Relaxed structures from a DFT study of the reaction PH3(g) → PH2* + H* (dissociative adsorption; PH2 goes to the N atom and H to the In atom) at two bonded surface atoms (bare In and bare N) on clean InN(10-10)

They can include metastable forms and reference structures, such as a clean host or a free molecule. Learned potentials proposed many of the starting structures, and made any amorphous part.

A slab (H19In48N48P), relaxed in r2SCAN+rVV10 with the first 48 atoms held:
116
Lattice="14.1508 0 0 0 11.4112 0 0 0 25" pbc="T T F"
H 0 5.147 6
H 3.538 5.147 6
H 7.075 5.147 6
H 10.613 5.147 6
H 0 10.852 6
H 3.538 10.852 6
H 7.075 10.852 6
H 10.613 10.852 6
H 0 2.487 6.701
H 3.538 2.487 6.701
H 7.075 2.487 6.701
H 10.613 2.487 6.701
H 0 8.193 6.701
H 3.538 8.193 6.701
H 7.075 8.193 6.701
H 10.613 8.193 6.701
In 0 0 7.658
In 3.538 0 7.658
In 7.075 0 7.658
In 10.613 0 7.658
N 0 2.165 7.658
N 3.538 2.165 7.658
N 7.075 2.165 7.658
N 10.613 2.165 7.658
In 0 5.706 7.658
In 3.538 5.706 7.658
In 7.075 5.706 7.658
In 10.613 5.706 7.658
N 0 7.87 7.658
N 3.538 7.87 7.658
N 7.075 7.87 7.658
N 10.613 7.87 7.658
In 1.769 2.853 8.68
In 5.307 2.853 8.68
In 8.844 2.853 8.68
In 12.382 2.853 8.68
N 1.769 5.018 8.68
N 5.307 5.018 8.68
N 8.844 5.018 8.68
N 12.382 5.018 8.68
In 1.769 8.558 8.68
In 5.307 8.558 8.68
In 8.844 8.558 8.68
In 12.382 8.558 8.68
N 1.769 10.723 8.68
N 5.307 10.723 8.68
N 8.844 10.723 8.68
N 12.382 10.723 8.68
N 1.769 2.129 10.7
N 5.297 2.134 10.705
N 8.844 2.129 10.702
N 12.391 2.134 10.705
In 1.769 5.654 10.735
In 5.306 5.652 10.738
In 8.844 5.655 10.737
In 12.383 5.652 10.738
N 1.769 7.834 10.7
N 5.308 7.834 10.702
N 8.844 7.837 10.704
N 12.38 7.834 10.702
In 1.769 11.364 10.732
In 5.306 11.367 10.736
In 8.844 11.361 10.74
In 12.382 11.367 10.735
In 7.072 2.843 11.692
In 10.616 2.843 11.692
In 0.014 2.853 11.711
In 3.523 2.853 11.713
In 0 8.539 11.694
In 3.538 8.54 11.694
In 7.075 8.553 11.695
In 10.614 8.553 11.695
N 0.001 5.007 11.768
N 3.537 5.006 11.768
N 7.076 4.997 11.767
N 10.612 4.997 11.768
N 0.002 10.693 11.76
N 3.535 10.694 11.762
N 7.072 10.707 11.774
N 10.616 10.707 11.774
N 0.006 2.124 13.771
N 3.531 2.124 13.774
N 7.077 2.116 13.778
N 10.611 2.115 13.778
N 0.009 7.817 13.784
N 3.528 7.818 13.784
N 7.073 7.825 13.779
N 10.617 7.826 13.78
In 14.141 11.386 13.849
In 0.028 5.648 13.891
In 3.509 5.648 13.891
In 7.071 5.669 13.881
In 10.618 5.669 13.881
In 3.546 11.385 13.854
In 7.072 11.373 13.892
In 10.617 11.373 13.892
In 5.302 3.005 14.527
In 8.845 3.008 14.537
In 12.387 3.004 14.525
In 1.768 8.724 14.539
In 5.3 8.705 14.541
In 8.844 8.706 14.542
In 12.389 8.706 14.541
In 1.769 2.924 14.721
N 5.301 5.024 14.82
N 8.845 5.028 14.823
N 12.388 5.023 14.821
N 5.294 10.727 14.839
N 8.845 10.726 14.832
N 12.395 10.729 14.841
N 1.767 10.754 14.838
N 1.769 4.984 14.851
P 1.726 1.33 16.93
H 0.613 0.496 17.115
H 2.796 0.461 17.19
H 1.691 2.027 18.167

A slab (H19In48N48P), relaxed in r2SCAN+rVV10 with the first 48 atoms held:
116
Lattice="14.1508 0 0 0 11.4112 0 0 0 25" pbc="T T F"
H 0 5.147 6
H 3.538 5.147 6
H 7.075 5.147 6
H 10.613 5.147 6
H 0 10.852 6
H 3.538 10.852 6
H 7.075 10.852 6
H 10.613 10.852 6
H 0 2.487 6.701
H 3.538 2.487 6.701
H 7.075 2.487 6.701
H 10.613 2.487 6.701
H 0 8.193 6.701
H 3.538 8.193 6.701
H 7.075 8.193 6.701
H 10.613 8.193 6.701
In 0 0 7.658
In 3.538 0 7.658
In 7.075 0 7.658
In 10.613 0 7.658
N 0 2.165 7.658
N 3.538 2.165 7.658
N 7.075 2.165 7.658
N 10.613 2.165 7.658
In 0 5.706 7.658
In 3.538 5.706 7.658
In 7.075 5.706 7.658
In 10.613 5.706 7.658
N 0 7.87 7.658
N 3.538 7.87 7.658
N 7.075 7.87 7.658
N 10.613 7.87 7.658
In 1.769 2.853 8.68
In 5.307 2.853 8.68
In 8.844 2.853 8.68
In 12.382 2.853 8.68
N 1.769 5.018 8.68
N 5.307 5.018 8.68
N 8.844 5.018 8.68
N 12.382 5.018 8.68
In 1.769 8.558 8.68
In 5.307 8.558 8.68
In 8.844 8.558 8.68
In 12.382 8.558 8.68
N 1.769 10.723 8.68
N 5.307 10.723 8.68
N 8.844 10.723 8.68
N 12.382 10.723 8.68
N 1.778 2.134 10.705
N 5.307 2.129 10.7
N 8.835 2.134 10.705
N 12.382 2.128 10.702
In 1.77 5.652 10.738
In 5.307 5.654 10.735
In 8.843 5.652 10.738
In 12.382 5.655 10.737
N 1.767 7.833 10.702
N 5.307 7.834 10.7
N 8.846 7.834 10.702
N 12.382 7.836 10.704
In 1.769 11.367 10.735
In 5.307 11.364 10.732
In 8.843 11.367 10.735
In 12.382 11.361 10.74
In 0.003 2.843 11.692
In 10.61 2.843 11.692
In 3.552 2.853 11.712
In 7.061 2.853 11.712
In 3.538 8.539 11.694
In 7.075 8.539 11.694
In 0.001 8.553 11.695
In 10.612 8.553 11.695
N -0.001 4.997 11.767
N 3.539 5.006 11.768
N 7.074 5.006 11.768
N 10.614 4.997 11.767
N 0.003 10.707 11.774
N 3.54 10.694 11.76
N 7.073 10.694 11.761
N 10.61 10.707 11.773
N 3.544 2.123 13.772
N 7.069 2.124 13.772
N 10.615 2.115 13.778
N 14.149 2.115 13.778
N 0.003 7.825 13.779
N 3.547 7.817 13.784
N 7.066 7.817 13.784
N 10.61 7.825 13.78
In 3.566 5.647 13.891
In 7.047 5.647 13.891
In 0.004 5.668 13.881
In 10.608 5.668 13.881
In 0.004 11.372 13.892
In 3.529 11.384 13.851
In 7.084 11.385 13.853
In 10.609 11.372 13.892
In 1.773 3.005 14.525
In 8.839 3.005 14.526
In 12.382 3.007 14.538
In 1.776 8.704 14.541
In 5.306 8.722 14.54
In 8.837 8.704 14.541
In 12.382 8.706 14.543
In 5.306 2.924 14.72
N 1.775 5.023 14.82
N 8.838 5.023 14.821
N 12.382 5.027 14.822
N 1.782 10.726 14.84
N 8.832 10.726 14.839
N 12.382 10.725 14.831
N 5.306 10.753 14.837
N 5.306 4.983 14.851
P 5.303 1.328 16.931
H 4.211 0.475 17.154
H 6.396 0.477 17.156
H 5.3 2.026 18.168

A slab (H19In48N48P), relaxed in r2SCAN+rVV10 with the first 48 atoms held:
116
Lattice="14.1508 0 0 0 11.4112 0 0 0 25" pbc="T T F"
H 0 5.147 6
H 3.538 5.147 6
H 7.075 5.147 6
H 10.613 5.147 6
H 0 10.852 6
H 3.538 10.852 6
H 7.075 10.852 6
H 10.613 10.852 6
H 0 2.487 6.701
H 3.538 2.487 6.701
H 7.075 2.487 6.701
H 10.613 2.487 6.701
H 0 8.193 6.701
H 3.538 8.193 6.701
H 7.075 8.193 6.701
H 10.613 8.193 6.701
In 0 0 7.658
In 3.538 0 7.658
In 7.075 0 7.658
In 10.613 0 7.658
N 0 2.165 7.658
N 3.538 2.165 7.658
N 7.075 2.165 7.658
N 10.613 2.165 7.658
In 0 5.706 7.658
In 3.538 5.706 7.658
In 7.075 5.706 7.658
In 10.613 5.706 7.658
N 0 7.87 7.658
N 3.538 7.87 7.658
N 7.075 7.87 7.658
N 10.613 7.87 7.658
In 1.769 2.853 8.68
In 5.307 2.853 8.68
In 8.844 2.853 8.68
In 12.382 2.853 8.68
N 1.769 5.018 8.68
N 5.307 5.018 8.68
N 8.844 5.018 8.68
N 12.382 5.018 8.68
In 1.769 8.558 8.68
In 5.307 8.558 8.68
In 8.844 8.558 8.68
In 12.382 8.558 8.68
N 1.769 10.723 8.68
N 5.307 10.723 8.68
N 8.844 10.723 8.68
N 12.382 10.723 8.68
N 1.768 2.129 10.702
N 5.307 2.129 10.702
N 8.845 2.129 10.702
N 12.382 2.13 10.704
In 1.769 5.659 10.736
In 5.307 5.657 10.734
In 8.844 5.659 10.736
In 12.382 5.655 10.738
N 1.774 7.837 10.705
N 5.307 7.834 10.701
N 8.84 7.838 10.705
N 12.382 7.835 10.702
In 1.769 11.359 10.737
In 5.306 11.36 10.736
In 8.844 11.359 10.737
In 12.382 11.361 10.737
In 0 2.845 11.696
In 3.537 2.842 11.694
In 7.077 2.842 11.694
In 10.613 2.846 11.696
In 0.002 8.551 11.694
In 3.545 8.552 11.706
In 7.068 8.552 11.705
In 10.612 8.551 11.694
N 0.001 4.999 11.769
N 3.539 4.996 11.765
N 7.074 4.996 11.765
N 10.612 4.999 11.769
N 0 10.704 11.767
N 3.538 10.706 11.765
N 7.075 10.706 11.765
N 10.613 10.704 11.767
N 0.002 2.116 13.781
N 3.535 2.114 13.778
N 7.078 2.114 13.778
N 10.611 2.116 13.781
N -0.001 7.82 13.779
N 3.548 7.824 13.783
N 7.066 7.824 13.782
N 10.615 7.82 13.778
In 0.001 5.666 13.885
In 3.536 5.67 13.869
In 7.077 5.671 13.869
In 10.612 5.666 13.885
In 0.003 11.371 13.883
In 3.548 11.365 13.882
In 7.065 11.366 13.882
In 10.61 11.372 13.883
In 1.77 3.003 14.545
In 5.306 2.992 14.538
In 8.843 3.004 14.546
In 12.382 2.998 14.546
In 1.772 8.703 14.537
In 8.842 8.703 14.535
In 12.382 8.709 14.543
In 5.307 8.689 14.626
N 1.774 5.024 14.829
N 5.307 5.016 14.826
N 8.839 5.025 14.83
N 12.382 5.018 14.827
N 1.773 10.722 14.823
N 5.307 10.729 14.837
N 8.84 10.722 14.823
N 12.382 10.728 14.824
H 5.304 6.478 16.425
H 6.36 8.23 17.036
H 4.279 8.244 17.05
P 5.317 7.397 17.536
